Calculated properties

We ran r²SCAN on NbW2CN2 in Amm2 (-3% uniaxial strain along [100], other dimensions held) and found that its average nearest-neighbour interatomic distance is 2.168 Å, its minimum first-shell distance around N is 2.166 Å and its d$_{max}$ from N to its first coordination shell is 2.206 Å.